Formula; Space group; Theory; Result
Nb3Ru; Fm-3m; r²SCAN; "density 9.48 g/cm³; energy above competing phases 14 meV/atom; cohesive energy 6.61 eV/atom; states at Fermi level 0.57 per eV per atom"
Hf-Ga compound Hf10Ga7; #162; r²SCAN; "density 11.58 g/cm³; energy above competing phases 58 meV/atom; cohesive energy 5.44 eV/atom; states at Fermi level 0.65 per eV per atom"
Ba-Ca-U-Pt compound Ba3CaU4Pt8; #35; r²SCAN; "density 11.98 g/cm³; cohesive energy 5.57 eV/atom; states at Fermi level 0.882 per eV per atom"
Sb8O11; #156; r²SCAN+rVV10; "density 5.55 g/cm³; energy above competing phases 38 meV/atom; cohesive energy 4.15 eV/atom"